formula; symmetry; method; remark; energy of mixing from InGaZnO4 and AlGaZnO4 in the R3m structure [meV/atom]
Zn2Ga2InAlO8; Pm, #6; PBE+D3(BJ); doubtful: it includes the strain energy of another functional's geometry; -7.269